According to r2SCAN meta-GGA, Cr3Ge (space group Pm-3n) has a magnetization M of 0.00 μ_B/atom. According to r2SCAN meta-GGA, Y3Pd2In3 (space group P-62m) has a magnetization M of 0.00 μ_B/atom. According to r2SCAN meta-GGA, post-perovskite magnesium metagermanate (space group #63) has a magnetization M of 0.00 μ_B/atom. At the HSE06 hybrid DFT level, stannite Cu2HgSnSe4 shows a magnetization M of 0.00 μ_B/atom.